| crystal | space group | system | functional | remark | result |
|---|---|---|---|---|---|
| GeBi₂Te₄ | - | neutral Ge on the Bi site (site 1 of 2) in a sheet, periodic cell with 28 atoms | DFT-LDA | doubtful | work function 5.4 eV |
| Ga₃P₂As | #119 | - | DFT-LDA | doubtful: it includes the strain energy of another functional's geometry | energy of formation -0.4 eV/atom |